Task: estimate the AM05+SOC result for Au$_{2}$La (Cmmm).
Answer: DOS within ~0.4 eV of E$_{F}$ 0.712 states/eV per atom